DFT results

Compound  Space group  Case  lab value  Theory  Remark  Result
Li adsorbed on free-standing monolayer 1T-SnS₂  -  -  -  HSE06  depends on the cell's size; such values missed their lab check  (0/1-) acceptor level above the valence band 2.57 eV; (0/1-) acceptor level below the conduction band -0.05 eV; charge-state transition energy E(0/-1) on the absolute vacuum scale -4.87 eV
monoclinic HfO₂  -  Ru(Hf) center, N↑ − N↓ equivalent to 0 μB at q = -2 and 1 μB at q = -3  -  HSE06  one charge is never the lowest (negative U)  (2-/3-) triple acceptor level above the valence band 5.31 eV; (2-/3-) triple acceptor level below the conduction band 0.41 eV
zinc-blende InP  -  Co(In) center  InP (F-43m): defect level above the valence band = 0.24 eV (for Co, acceptor, isolated substitutional, DLTS and ODLTS), defect level above the valence band = 0.3 eV (for Co, deep acceptor, approximate)  r2SCAN+rVV10 with HSE06 band edges  less sure for a partly filled d or f shell; this method missed its lab check  (0/1-) acceptor level above the valence band 0.19 eV; (0/1-) acceptor level below the conduction band 1.22 eV
B on S's site in free-standing monolayer 1T-HfS2  -  -  -  HSE06  depends on the cell's size; such values missed their lab check  (0/2-) transition level above the valence band 2.19 eV; (0/2-) transition level below the conduction band -0.01 eV; charge-state transition energy E(0/-2) on the absolute vacuum scale -4.86 eV
Mo on Zr's site in free-standing monolayer 1T-ZrSe2  -  -  -  r2SCAN+rVV10 + spin-orbit coupling  such values missed their lab check  (2+/1+) double donor level above the valence band -0.58 eV; (2+/1+) double donor level below the conduction band 1.27 eV; charge-state transition energy E(+2/+1) on the absolute vacuum scale -6.41 eV; (0/1-) acceptor level above the valence band 0.05 eV; (0/1-) acceptor level below the conduction band 0.64 eV; charge-state transition energy E(0/-1) on the absolute vacuum scale -5.78 eV
MgO  Fm-3m  N on O's site next to interstitial H, in its lowest form at each charge  -  DD-r2SCAN  the pair may not be bound; not checked against measurements  (0/2-) transition level above the valence band 7.60 eV; pressure coefficient of the (0/-2) charge transition level with respect to the valence band edge 37 meV/GPa; pressure coefficient of the (0/-2) transition level relative to the conduction band, as depth below the CBM 27 meV/GPa
zinc-blende Ge₀.₅Si₀.₅  -  Rh(Ge) center  -  DD-RSH-CAM  less sure for a partly filled d or f shell; not converged with the cell's size  (1+/0) donor level above the valence band 0.31 eV; (1+/0) donor level below the conduction band 0.70 eV; (0/1-) acceptor level above the valence band 0.67 eV; (0/1-) acceptor level below the conduction band 0.34 eV
interstitially incorporated Co in H-containing amorphous SiOCN (11% H)  -  averaged over cells with only the lowest-energy site of each counted  -  r2SCAN+rVV10 on r2SCAN geometries  not checked against measurements; the glass is a bond-switching model  (2+/1+) double donor level above the valence band 0.71 eV; (1+/0) donor level above the valence band 1.73 eV; (0/1-) acceptor level above the valence band 3.21 eV
vacancy of W in free-standing monolayer WSSe (Janus 2H)  -  -  -  HSE06  such values missed their lab check  (0/1-) acceptor level above the valence band 1.22 eV; (0/1-) acceptor level below the conduction band 1.02 eV; charge-state transition energy E(0/-1) on the absolute vacuum scale -4.60 eV
vacancy at a Se site in free-standing monolayer puckered SnSe  -  -  -  dielectric-dependent range-separated hybrid r2SCAN  one charge is never the lowest in HSE06 (negative U); an unsure charge correction; such values missed their lab check  (1-/2-) double acceptor level above the valence band 1.29 eV; (1-/2-) double acceptor level below the conduction band 0.90 eV; charge-state transition energy E(-1/-2) on the absolute vacuum scale -3.79 eV
4H-SiC  -  Ptᵢ center, N↑ − N↓ equivalent to 0 μB at q = +2 and 1 μB at q = +1  -  HISS  this method missed its lab check  (2+/1+) double donor level above the valence band 0.91 eV; (2+/1+) double donor level below the conduction band 2.77 eV
β-Ga₂O₃  C2/m  Nᵢ center, total spin moment of 1 μB in the 0 charge state and 0 μB in the -1 charge state, with a metastable structure in the -1 charge state  -  HISS  this method missed its lab check  (0/1-) acceptor level above the valence band 4.46 eV; (0/1-) acceptor level below the conduction band 0.93 eV
Ti_ad on free-standing monolayer PdS₂ (pentagonal)  -  -  -  r2SCAN+rVV10  such values missed their lab check  (1+/0) donor level above the valence band -0.91 eV; (1+/0) donor level below the conduction band 2.34 eV; charge-state transition energy E(+1/0) on the absolute vacuum scale -6.66 eV; (0/1-) acceptor level above the valence band 1.24 eV; (0/1-) acceptor level below the conduction band 0.20 eV; charge-state transition energy E(0/-1) on the absolute vacuum scale -4.52 eV
Zn_Sn in free-standing monolayer SnO  -  -  -  r2SCAN+rVV10 + spin-orbit coupling  such values missed their lab check  (0/1-) acceptor level above the valence band 2.88 eV; (0/1-) acceptor level below the conduction band 0.53 eV; charge-state transition energy E(0/-1) on the absolute vacuum scale -2.98 eV
ZnInGaO₄  R3m  vanadium-on-In substitution  -  r2SCAN with HSE06 band edges  less sure for a partly filled d or f shell; the host's gap may be too narrow; this method missed its lab check  (2+/1+) double donor level above the valence band 1.40 eV; (2+/1+) double donor level below the conduction band 1.63 eV; (1+/0) donor level above the valence band 2.27 eV; (1+/0) donor level below the conduction band 0.76 eV
an adatom of Bi on free-standing monolayer 1T-PtS2  -  -  -  r2SCAN+rVV10  such values missed their lab check  (2+/1+) double donor level above the valence band -0.51 eV; (2+/1+) double donor level below the conduction band 2.57 eV; charge-state transition energy E(+2/+1) on the absolute vacuum scale -7.19 eV; (0/1-) acceptor level above the valence band 1.54 eV; (0/1-) acceptor level below the conduction band 0.52 eV; charge-state transition energy E(0/-1) on the absolute vacuum scale -5.14 eV